Simulation summary

Formula & Symmetry & Case & Method & Result \\
\hline
Cd9HgS12Zn2 & Cm, No. 8 & - & Stillinger-Weber (force field) & mean atomic volume 24.0 Å³/atom \\
Ag3Ir & Pm-3m, No. 221 & - & MACE-MPA-0 (machine-learned potential) & heat of formation 0.38 eV per atom \\
Mg2Sc & P63/mmc, No. 194 & Al at the Mg position, 6.25% Al & r²SCAN & density of states within about 0.4 eV of the Fermi energy 0.945 states/eV per atom \\
F2Zn & - & (001) film, about 8 Å thick, with Mg for the outermost Zn & PBEsol & calculated E_gap 4.09 eV \\
Au3Ga2InSb2 & Pmm2, No. 25 & - & PET-OMAD-S (machine-learned potential) & heat of formation -0.04 eV per atom \\
1T-HfS2 & P-3m1, No. 164 & sheet, 1 layer & HSE06@PBE & ionization potential 6.89 eV \\
zinc-blende GaSb & F-43m & - & LAK & mean atomic volume 30.6 Å³/atom \\
zircon-type O4PSc(110) surface & I41/amd, No. 141 & 9.3 Å film & SevenNet-l3i5 (machine-learned potential) & surface energy 0.77 J/m^2 \\